Calculated properties

r2SCAN+U+rVV10 run on In2MnMgBr6 (No. 2) finished: occupied Br 4p band centre relative to the VBM = -2.26 eV
r2SCAN+U+rVV10 run on HgCuTlCl5 (No. 15) finished: occupied Hg 5d band centre relative to the VBM = -5.59 eV, per-atom electron population of the occupied Cl(3p) states = 5.5, occupied Cl 3p band centre relative to the VBM = -2.01 eV